{"formula": "ZnGa5Sn", "sg": "P4/mmm, no. 123", "xc": "DFT (r2SCAN)", "width of the hyperbolic region [eV]": 0.00, "average interband ε₂ between 800 and 2500 nm": 100}
{"formula": "Rb3AuClF", "sg": "P2_1/m, no. 11", "xc": "r²SCAN+rVV10", "NN Rb–F separation [Å]": 2.67, "NN Rb–Cl separation [Å]": 3.25, "NN Rb–Au separation [Å]": 3.49}
{"formula": "Ba4Zn2Si21", "sg": "Ama2, no. 40", "xc": "DFT (r2SCAN)", "atomic volume [Å³ per atom]": 20.8}
{"formula": "SrSn3Cl8", "sg": "Pm-3m, no. 221", "xc": "r²SCAN with spin–orbit coupling", "valence-band split-off energy [eV]": 0.002, "VB spin splitting [meV]": 0.00, "valence-band spin-splitting coefficient α [eV Å]": 0.00, "spin-splitting energy ΔE (CB) [meV]": 0.00, "SOC-induced spin-splitting parameter α (conduction band) [eV Å]": 0.00}
{"formula": "C3H12N12O2", "sg": "P-1, no. 2", "xc": "r²SCAN+rVV10", "formation energy per atom [eV/atom]": -0.03}
{"formula": "RbK6NaO", "sg": "P1, no. 1", "xc": "DFT (r2SCAN)", "V_zz at the Rb nucleus [×10²¹ V/m²]": -0.89, "EFG asymmetry (Rb)": 0.42, "Rb quadrupolar coupling constant C_Q (absolute value) [MHz]": 2.89, "highest ν_NQR(Rb) [MHz]": 1.48, "V_zz at the Na nucleus [×10²¹ V/m²]": 0.01, "V_zz at the O nucleus [×10²¹ V/m²]": -0.08}
{"formula": "Cr2(SO4)3", "sg": "P2_1/c, no. 14", "xc": "hybrid DFT (HSE06)", "calculated minimum vertical gap between the valence and conduction bands [eV]": 4.78}
{"formula": "RbTlBeBr4", "sg": "P2_1/m, no. 11", "xc": "r²SCAN+rVV10", "VBM-referenced center of mass of the occupied Br 4p partial DOS [eV]": -1.22}